DFT results

We ran HSE06 on Mo replacing Al in corundum (Al₂O₃) (net spin 1 μB at charge +2 and 2 μB at charge +1) and found that its mass-weighted displacement ΔQ between charge states +2 and +1 is 1.16 amu^½ Å and its largest atom displacement on changing charge state, +2/+1 is 0.13 angstrom. We ran r2SCAN on the complex formed by an interstitial Li atom and Sn replacing Hf in monoclinic HfO₂ (net spin 1 μB at charge 0 and 0 μB at charge -1, in a metastable form at charge 0) (remark: one charge is never the lowest (negative U)) and found that its mass-weighted displacement ΔQ between charge states 0 and -1 is 2.07 amu^½ Å and its largest atom displacement on changing charge state, 0/-1 is 0.20 angstrom.